At the DFT (r2SCAN) level, Al6 Cu3 Li1 Ni2 Y6 in P-6, No. 174 (remark: doubtful: it includes the strain energy of another functional's geometry) shows an excess enthalpy over a mechanical mixture of P-62m Y3NiCu2Al3 and P-62m Y3NiLi2Al3 of 1.678 meV/atom.